Simulation summary

We ran LAK on r²SCAN geometries on an O atom (bonded to 1 In, 1 Ga and 2 Zn; 3.48 Å from the defect) at interstitial H (charge -1; as a hydroxyl; nearest metals Zn at 2.4 Å, Zn at 2.5 Å, Ga at 2.5 Å, Zn at 2.9 Å and Zn at 3.1 Å) in InGaZnO$_4$ quenched into the amorphous state at 270 K ps⁻¹ (remark: such values missed their lab check; a learned potential made the glass; metals trap two of the electrons, and in HSE06 such forms are almost never as stable as charge +1) and found that its electric quadrupole coupling constant C_Q of the O-17 nucleus is -2.21 MHz.